## Si(001) with an overlayer of SiO₂ (model 2), O vacancy (charge 0; 2.5 Å into the amorphous SiO2 from the interface; nearest its centre are Si at 1.2 Å, Si at 1.3 Å and O at 2.3 Å) in a stack
PBEsol on HSE06 geometries results
remark: atoms' shifts narrowly missed their lab check; one small model of the interface
initial-state contribution to the defect-induced Si 2p binding-energy shift of an atom 4.1 Å from the defect's center: 0.09 eV